amorphous In-Ga-Zn-O (In:Ga:Zn = 2:1:3), Zn atom (bonded to 3 O; 3.78 Å from the defect) at an O vacancy (charge 0; the missing O was bonded to 1 Ga and 2 Zn; nearest metals Ga at 1.4 Å, Zn at 1.5 Å, Zn at 2.1 Å, Zn at 3.1 Å and In at 3.5 Å)
functional: r2SCAN
remark: such values missed their lab check; a learned potential made the glass
⁶⁷Zn NMR quadrupolar coupling parameter C_Q: 51.6 MHz
ηQ: 0.06

4H-SiC (space group P63mc), N on C's site next to interstitial N, 4H polytype, charge +1, Cs symmetry, local vibrational mode: the 3rd highest of 5, mostly of atoms other than the defect's N and N
functional: r2SCAN
fraction of the mode's kinetic energy on a C atom 1.39 Å from the defect's N atom: 0.77
modal KE fraction (nearby Si, higher value of 2): 0.10
squared amplitude of the normalized mass-weighted eigenvector on a nearby Si atom (smaller value of 2 such atoms): 0.10

amorphous In-Ga-Zn oxide (In:Ga:Zn = 1:1:4), Zn atom (bonded to 4 O; 3.21 Å from the defect) at interstitial H (charge -1; as a hydroxyl; nearest metals Zn at 2.3 Å, Zn at 2.5 Å, Zn at 2.5 Å, Zn at 2.6 Å and Zn at 2.9 Å)
functional: r2SCAN
remark: such values missed their lab check; a learned potential made the glass; metals trap two of the electrons, and in HSE06 such forms are almost never as stable as charge +1; includes a lasting rearrangement of the glass
⁶⁷Zn NMR quadrupolar coupling parameter C_Q: 11.1 MHz
ηQ: 0.80

amorphous In-Ga-Zn-O (In:Ga:Zn = 10:1:1), O atom (neighbours Zn at 1.99 Å (which has 4 O), In at 2.10 Å (6 O), In at 2.11 Å (6 O), In at 2.21 Å (4 O); 2.76 Å from the defect) at an O vacancy holding one H (charge -1; as H on metal; the missing O was bonded to 4 In; nearest metals In at 2.0 Å, In at 2.0 Å, In at 2.5 Å, In at 2.5 Å and Zn at 3.4 Å)
functional: LAK on r2SCAN geometries
remark: such values missed their lab check; a learned potential made the glass; it may ionize in a larger cell; metals trap two of the electrons, and in HSE06 such forms are almost never as stable as charge +1
C_Q (e²qQ/h) of ¹⁷O: 1.53 MHz
ηQ: 0.49

Nd-doped antipolar orthorhombic Pbca ZrO2 with 6.25% Nd on the cation sites and 1.56% charge-compensating O vacancies on the O sites, epitaxially strained to the (001) plane of the polar phase at +2% biaxial strain, in its own lowest-energy orientation, single Zr30Nd2O63 SQS
functional: HSE06 on r2SCAN+rVV10 geometries
remark: not checked against measurements; 4f levels left out
energy of the highest filled state with respect to the polar Pca2_1 film's, with the anions as the alignment reference: -0.06 eV
conduction band minimum relative to that of the polar Pca21 film (aligned at the anions): 0.16 eV

α-cristobalite SiO2(101) with 4.9 single silanols per nm², band of the rock of CH3 bonded to Si (the highest in wavenumber of 3 such; 3 modes per cell) at the reacting site before the step O-SiMe3* + ZrCp(NMe2)3 → O-Zr(C5H5)(NMe2)2* + SiMe3(NMe2) (earlier: SiMe3(NMe2) binds at O-H and loses NMe2 as HNMe2), 1.6 nm² cell
functional: r2SCAN+rVV10
remark: not checked against measurements
out-of-plane IR intensity per cell: 36 km/mol

InAlP2, P-4m2 phase, with 3.12% of P replaced by Se (6.8 × 10^20 cm^-3), ordered-alloy model, periodic arrangement of neutral dopant atoms, cell size and shape as in the undoped r2SCAN bulk
functional: r2SCAN
remark: not checked against measurements; rough, as the carriers share unlike valleys
mean linear eigenstrain of the cell: 0.111 %
eigenstrain along the c axis: 0.428 %
strain normal to the c axis if the cell were allowed to relax: -0.047 %
linear lattice strain per unit dopant concentration: 1.64 Å³
calculated band gap change due to dopant-induced lattice strain alone: -0.011 eV

amorphous gallium zinc oxide with an atomic Ga:Zn ratio of 1:1, O atom (bonded to 1 Ga and 3 Zn; 3.06 Å from the defect) at an O vacancy (charge +2; the missing O was bonded to 4 Zn; nearest metals Zn at 1.8 Å, Zn at 2.1 Å, Zn at 2.4 Å, Zn at 2.5 Å and Ga at 3.0 Å)
functional: r2SCAN
remark: not checked against measurements; a learned potential made the glass; without the cell's charged background, about 0.2 eV higher per unit of positive charge; with the core hole its sign may differ
initial-state ΔBE(O 1s) vs. the O mean in the defect-free film: 0.15 eV
initial-state O 1s core-level shift (CLS) from the same atom's binding energy in the pristine structure: 0.17 eV

BiSbTe3 (space group P2/m), Sc on Bi's site, an ordered alloy, with the pure elements as reservoirs
functional: r2SCAN+rVV10 with HSE06 band edges
remark: an unsure finite-size correction; not checked against measurements
formation energy ΔEf with the Fermi level at the center of the bandgap: -2.81 eV
defect charge state q (EF at midgap): 0.00 e

hydroxylated monoclinic HfO2(-111), with 2.3 terminal OH and 2.3 bridging OH per nm², reaction O-H* + GeI4 → O-GeI3* + HI (first ligand exchange), periodic cell with a 1.31 nm² cross section
functional: RPBE//r2SCAN+rVV10
remark: not checked against measurements
energy of adsorption of the unreacted species (exothermic taken as negative): 0.44 eV
net energy change from isolated reactants to isolated products: 0.73 eV
ΔE from infinitely separated reactants to infinitely separated products for the best of the sites tested: 0.64 eV
ΔE_rxn from separated reactants to products still adsorbed on the surface: 0.85 eV
ΔE for desorption of the volatile product: -0.12 eV

interstitial H in amorphous In-Mg-Zn-O with an In:Mg:Zn atomic ratio of 3:1:2, averaged across sites
functional: DD-PBE0
remark: a learned potential made the glass; not checked against measurements
lowest single-hop barrier for proton transfer to another O, charge +1: 0.54 eV

amorphous Ga-Zn oxide (Ga:Zn = 1:5), O atom (bonded to 4 Zn at 1.92 to 2.03 Å), defect-free, quenched sample 3
functional: HSE06 on r2SCAN geometries
remark: such values missed their lab check; a learned potential made the glass
C_Q (e²qQ/h) of ¹⁷O: 1.71 MHz